r²SCAN gives In3Al2NAs4 (Imm2) (on the lattice of In3Al2NP4) a DOS near E_F (about ±0.2 eV) of 0.014 states/eV per atom.

r²SCAN predicts that In3Al3N2As4 (P3m1) (remark: without LO-TO splitting) has a highest Γ-point phonon frequency of 724 cm-1.